DFT results

crystal & space group & method & remark & result \\
\hline
lead(II) sulfide (PbS) & Cmcm, orthorhombic & HSE06+SOC & - & intrinsic carrier density at 600 K 1.4e+14 per cm³; intrinsic carrier density at 900 K 2.5e+16 per cm³ \\
defect chalcopyrite zinc gallium telluride & I-4, tetragonal & HSE06+SOC & - & intrinsic carrier density at 900 K 4.2e+15 per cm³ \\
Bi2TbLi3 & P-3m1, trigonal & hybrid DFT (HSE06) & - & intrinsic carrier density at 300 K 5.6e+18 per cm³; intrinsic carrier density at 600 K 2e+19 per cm³; intrinsic carrier density at 900 K 4.2e+19 per cm³ \\
CaCdGe & P-62m & HSE06+SOC & - & intrinsic carrier density at 300 K 4.4e+19 per cm³; intrinsic carrier density at 600 K 6.1e+19 per cm³; intrinsic carrier density at 900 K 9.5e+19 per cm³ \\
half-Heusler NiLuSb & - & HSE06+SOC & - & intrinsic carrier density at 300 K 6.3e+16 per cm³; intrinsic carrier density at 600 K 3.5e+18 per cm³; intrinsic carrier density at 900 K 1.7e+19 per cm³ \\
InP3 & R-3m & HSE06+SOC & - & intrinsic carrier density at 300 K 2.5e+20 per cm³; intrinsic carrier density at 600 K 2.7e+20 per cm³; intrinsic carrier density at 900 K 3e+20 per cm³ \\
Cu2P7 & C2/m, monoclinic & r2SCAN+SOC & The undoped crystal's own electrons and holes change the coefficient by 10 μV/K or more up to 10¹⁸ per cm³ at 900 K, and the second set's often at heavier doping and lower temperature too. Those values hang on the gap, and on giving electrons and holes the same relaxation time. r2SCAN usually makes a gap too narrow. HSE06 gives these bands a gap of 1.29 eV & intrinsic carrier density at 600 K 2.8e+16 per cm³; intrinsic carrier density at 900 K 8.2e+17 per cm³ \\
CaZnGe & P-6m2 & r2SCAN+SOC & The undoped crystal's own electrons and holes change the coefficient by 10 μV/K or more up to 10²¹ per cm³ at 300 K, up to 10²¹ at 600 K and up to 10²¹ at 900 K, and the second set's often at heavier doping and lower temperature too. Those values, of which some even have their sign reversed, hang on the overlap, and on giving electrons and holes the same relaxation time. r2SCAN can close a real gap. HSE06 gives these bands no gap & intrinsic carrier density at 300 K 8.1e+20 per cm³; intrinsic carrier density at 600 K 8.6e+20 per cm³; intrinsic carrier density at 900 K 9.4e+20 per cm³ \\
SrBaTe2 & R-3m, rhombohedral & r2SCAN+SOC & - & intrinsic carrier density at 900 K 1.7e+15 per cm³ \\
InSb2S4Cl & C2/m, monoclinic & r2SCAN+SOC & - & intrinsic carrier density at 900 K 4.7e+15 per cm³ \\
K4P3 & Cmcm, orthorhombic & HSE06+SOC & - & intrinsic carrier density at 300 K 2.2e+21 per cm³; intrinsic carrier density at 600 K 2.2e+21 per cm³; intrinsic carrier density at 900 K 2.1e+21 per cm³ \\
Sr2Ba2P2O & I4/mmm, tetragonal & r2SCAN+SOC & The undoped crystal's own electrons and holes change the coefficient by 10 μV/K or more up to 10¹⁸ per cm³ at 900 K, and the second set's often at heavier doping and lower temperature too. Those values hang on the gap, and on giving electrons and holes the same relaxation time. r2SCAN usually makes a gap too narrow. HSE06 gives these bands a gap of 1.19 eV & intrinsic carrier density at 600 K 6.4e+15 per cm³; intrinsic carrier density at 900 K 2.7e+17 per cm³ \\
KAuS2O8 & C2/c, monoclinic & r2SCAN+SOC & The holes are so heavy that they may hop rather than move in bands, which the calculation assumes & intrinsic carrier density at 900 K 6.5e+15 per cm³ \\
CuScS2 & P3m1 & HSE06+SOC & - & intrinsic carrier density at 900 K 2.1e+15 per cm³ \\
SnCaBa & Pnma, orthorhombic & r2SCAN+SOC & The undoped crystal's own electrons and holes change the coefficient by 10 μV/K or more up to 10¹⁹ per cm³ at 600 K and up to 10²⁰ at 900 K, and the second set's often at heavier doping and lower temperature too. Those values, of which some even have their sign reversed, hang on the gap, and on giving electrons and holes the same relaxation time. r2SCAN usually makes a gap too narrow. HSE06 gives these bands a gap of 0.57 eV & intrinsic carrier density at 300 K 2.5e+15 per cm³; intrinsic carrier density at 600 K 7.2e+17 per cm³; intrinsic carrier density at 900 K 7.4e+18 per cm³ \\
Ga2TeSe2 & I41md, tetragonal & r2SCAN+SOC & - & intrinsic carrier density at 900 K 1e+15 per cm³ \\
dicalcium stannide (Ca2Sn) & Pnma, orthorhombic & r2SCAN+SOC & The undoped crystal's own electrons and holes change the coefficient by 10 μV/K or more up to 10¹⁹ per cm³ at 600 K and up to 10²⁰ at 900 K, and the second set's often at heavier doping and lower temperature too. Those values, of which some even have their sign reversed, hang on the gap, and on giving electrons and holes the same relaxation time. r2SCAN usually makes a gap too narrow. HSE06 gives these bands a gap of 0.37 eV & intrinsic carrier density at 300 K 2.9e+16 per cm³; intrinsic carrier density at 600 K 2e+18 per cm³; intrinsic carrier density at 900 K 1.2e+19 per cm³ \\
bismuth copper oxysulfide (BiCuOS) & P4/nmm, tetragonal & HSE06+SOC & - & intrinsic carrier density at 600 K 7.5e+15 per cm³; intrinsic carrier density at 900 K 3.7e+17 per cm³ \\
SnZnSbP & Cc, monoclinic & HSE06+SOC & - & intrinsic carrier density at 600 K 1.9e+15 per cm³; intrinsic carrier density at 900 K 1e+17 per cm³ \\
InCu2YO4 & P-3m1, trigonal & r2SCAN+SOC & The undoped crystal's own electrons and holes change the coefficient by 10 μV/K or more up to 10¹⁸ per cm³ at 600 K and up to 10¹⁹ at 900 K, and the second set's often at heavier doping and lower temperature too. Those values, of which some even have their sign reversed, hang on the gap, and on giving electrons and holes the same relaxation time. r2SCAN usually makes a gap too narrow. HSE06 gives these bands a gap of 1.89 eV & intrinsic carrier density at 600 K 5e+16 per cm³; intrinsic carrier density at 900 K 1.5e+18 per cm³ \\
Sn3GeTe4 & R3m, rhombohedral & r2SCAN+SOC & The undoped crystal's own electrons and holes change the coefficient by 10 μV/K or more up to 10¹⁸ per cm³ at 300 K, up to 10¹⁹ at 600 K and up to 10¹⁹ at 900 K, and the second set's often at heavier doping and lower temperature too. Those values hang on the gap, and on giving electrons and holes the same relaxation time. r2SCAN usually makes a gap too narrow. HSE06 gives these bands a gap of 0.17 eV & intrinsic carrier density at 300 K 2.6e+17 per cm³; intrinsic carrier density at 600 K 2.9e+18 per cm³; intrinsic carrier density at 900 K 1.3e+19 per cm³ \\
HgCu2GeSeS3 & Cm, monoclinic & r2SCAN+SOC & The undoped crystal's own electrons and holes change the coefficient by 10 μV/K or more up to 10¹⁸ per cm³ at 300 K, up to 10¹⁹ at 600 K and up to 10²⁰ at 900 K, and the second set's often at heavier doping and lower temperature too. Those values, of which some even have their sign reversed, hang on the gap, and on giving electrons and holes the same relaxation time. r2SCAN usually makes a gap too narrow. HSE06 gives these bands a gap of 0.95 eV & intrinsic carrier density at 300 K 6.6e+16 per cm³; intrinsic carrier density at 600 K 2e+18 per cm³; intrinsic carrier density at 900 K 8.8e+18 per cm³ \\
SnCu2SeS2 & Cmc21, orthorhombic & r2SCAN+SOC & The undoped crystal's own electrons and holes change the coefficient by 10 μV/K or more up to 10¹⁹ per cm³ at 300 K, up to 10²⁰ at 600 K and up to 10²⁰ at 900 K, and the second set's often at heavier doping and lower temperature too. Those values, of which some even have their sign reversed, hang on the gap, and on giving electrons and holes the same relaxation time. r2SCAN usually makes a gap too narrow. HSE06 gives these bands a gap of 0.60 eV & intrinsic carrier density at 300 K 2.3e+18 per cm³; intrinsic carrier density at 600 K 1.1e+19 per cm³; intrinsic carrier density at 900 K 4e+19 per cm³ \\
InBiTe3 & P21/m, monoclinic & HSE06+SOC & - & intrinsic carrier density at 300 K 1.5e+17 per cm³; intrinsic carrier density at 600 K 5.2e+18 per cm³; intrinsic carrier density at 900 K 2.1e+19 per cm³ \\